First-principles data

r2SCAN+rVV10 run on NaCa2Al4(CO3)4(OH)8Cl (space group P4/nmm) finished: heat of formation = -2.13 eV per atom
r²SCAN run on HfO₂ (hafnium oxide) (space group Pbca, no. 61) finished: heat of formation = -3.79 eV per atom; vs measured: HfO2 (phase not stated): formation enthalpy -273.6 kcal/mol (298.15 K, combustion calorimetry)
r²SCAN run on Hf₃Ac₂K₂O₁₀ (space group I4/mmm, no. 139) finished: heat of formation = -3.45 eV per atom
r²SCAN run on HfO₆S (space group Pnma, no. 62) finished: heat of formation = -2.03 eV per atom
r²SCAN run on In₂IrNiMg₄ (space group P6̄m2, no. 187) finished: heat of formation = -0.27 eV per atom
r²SCAN run on Al₅CuRh₆ (space group Cmmm, no. 65) finished: heat of formation = -1.01 eV per atom
r²SCAN run on ZnSbF₅ (space group Cc, no. 9) finished: heat of formation = -2.45 eV per atom
r2SCAN+U run on AgCuCrF6 (space group C2/c) finished: heat of formation = -2.21 eV per atom
r2SCAN+rVV10 run on C₈H₄O₆U (space group C2/c, no. 15) finished: heat of formation = -0.98 eV per atom
r²SCAN run on HoCoGa5 (space group P4/mmm) finished: heat of formation = -0.46 eV per atom
r²SCAN run on Gd2BiAuO6 (space group P-1) finished: heat of formation = -2.25 eV per atom
r²SCAN run on Al₁₁NiLa (space group C2/m, no. 12) finished: heat of formation = -0.23 eV per atom
r²SCAN run on Hf₅Ge₃P (space group P6₃/mcm, no. 193) finished: heat of formation = -0.91 eV per atom
r2SCAN+U+rVV10 run on Mn₅CuCl₁₂ (space group C2/m, no. 12) finished: heat of formation = -1.47 eV per atom
r2SCAN+rVV10 run on Ti₄CrTe₈ (space group C2/m, no. 12) finished: heat of formation = -0.79 eV per atom
r²SCAN run on Pt₉PdNi₂ (space group P4/mmm, no. 123) finished: heat of formation = -0.08 eV per atom
r2SCAN+rVV10 run on PtSe₂O₅ (space group C2/c, no. 15) finished: heat of formation = -0.67 eV per atom
r²SCAN run on NaScH₂P₂O₈ (space group Cc, no. 9) finished: heat of formation = -2.46 eV per atom
r²SCAN run on AlCuIrCa₂ (space group Imm2, no. 44) finished: heat of formation = -0.48 eV per atom
r2SCAN+U+rVV10 run on CsAgCo2Br6 (space group C2/c) finished: heat of formation = -0.87 eV per atom
r2SCAN+rVV10 run on In₂FeTe₄ (space group I4̄, no. 82) finished: heat of formation = -0.29 eV per atom
r²SCAN run on Sc₈P₄S₃ (space group C2/m, no. 12) finished: heat of formation = -1.79 eV per atom
r²SCAN run on IrTa₃Hf₂ (space group P6₃/mmc, no. 194) finished: heat of formation = -0.42 eV per atom
r²SCAN run on YMg2Al6 (space group P6/mmm) finished: heat of formation = -0.13 eV per atom